Simulation summary

hexagonal MoAl₅ in No. 182, at the r2SCAN equilibrium geometry / DFT (PBEsol) / mean Fermi velocity 7.00 ×10⁵ m/s
orthorhombic Lu₂Au in No. 62, r²SCAN meta-GGA geometry, axes labelled c, a, b from longest to shortest / r²SCAN + spin-orbit coupling / mean Fermi velocity 3.22 ×10⁵ m/s